the study of adsorption in the RPA (on RPBE's orbitals and structures) predicts that the (111) surface plane of Ru3Ta (space group Pm-3m, cubic) has a RPA site-preference energy of CO (top minus best other site) of 0.11 eV. the study of adsorption in the RPA (on RPBE's orbitals and structures) gives the (001) surface plane of AgAlPd4 (space group C2/m, monoclinic) a RPA site-preference energy of CO (top minus best other site) of 0.19 eV. the study of adsorption in the RPA (on RPBE's orbitals and structures) predicts that the (100) surface of Ta2NbRh3 (space group Pmma) has a RPA site-preference energy of CO (top minus best other site) of 0.69 eV. the study of adsorption in the RPA (on RPBE's orbitals and structures) gives the (0001) surface plane of Ni3Ru3Ta2 (space group P-6m2, hexagonal) (sites: 2) a RPA site-preference energy of CO (top minus best other site) of 0.30 eV. the study of adsorption in the RPA (on RPBE's orbitals and structures) predicts that the (111) surface plane of InIr2Sc (space group P4/mmm, tetragonal) has a RPA site-preference energy of CO (top minus best other site) of -0.34 eV. the study of adsorption in the RPA (on RPBE's orbitals and structures) gives the (101) surface plane of GaGePt6 (space group I-42m, tetragonal) a RPA site-preference energy of CO (top minus best other site) of -0.25 eV. the study of adsorption in the RPA (on RPBE's orbitals and structures) gives the (010) surface plane of Ni3RhSi2 (space group Pmc21, orthorhombic) a RPA site-preference energy of CO (top minus best other site) of -0.07 eV and an E(top) − E(best other site) for H in the RPA of 0.25 eV. the study of adsorption in the RPA (on RPBE's orbitals and structures) gives the (010) surface of CaNi3Al2 (space group Cmmm) (sites: 2) a RPA site-preference energy of CO (top minus best other site) of 0.04 eV.